Computed values

- tetragonal Ca2FeO3Cl in P4/nmm, tetragonal: HSE06, on the structure from r2SCAN high-frequency dielectric constant 3.91
- monoclinic WO2F in C2/c, monoclinic: PBEsol+U, on the structure from r2SCAN+U high-frequency dielectric constant 5.59